- SrZr0.625Sn0.375O3 (space group Pnma), random substitutional alloy: r²SCAN average first-neighbour Zr–O interatomic distance 2.09 Å, average first-neighbour Sn–O interatomic distance 2.07 Å
- hexagonal magnesium carbodiimide (space group P6_3/mmc), native Mg interstitial, under the most favorable growth conditions for the defect: r²SCAN with HSE06 band edges formation energy in the +2 charge state with the Fermi level at the valence band maximum -0.71 eV, formation energy in the +1 charge state with the Fermi level at the valence band maximum 1.35 eV